Computed values

Q: What does transition-state theory on r2SCAN+rVV10 give for the reaction O-H* + AlEt3 → O-AlEt2* + C2H6 (AlEt3 = triethylaluminium) on amorphous SiO$_2$ surface bearing 4.1 OH groups per nm² (1.45 nm² slab cell, gas phase at 10 Pa) (remark: this method missed its lab check on sticking probabilities; one patch of a glass that a learned potential made; the slab has a lower form)?
A: The log₁₀ of the net reaction rate per surface site (s⁻¹) at 150 °C, side reactions ignored is 4.4, the log₁₀ of the net reaction rate per surface site (s⁻¹) at 250 °C, side reactions ignored is 4.3, the log₁₀ of the net reaction rate per surface site (s⁻¹) at 350 °C, side reactions ignored is 4.3 and the log₁₀ of the net reaction rate per surface site (s⁻¹) at 450 °C, side reactions ignored is 4.2.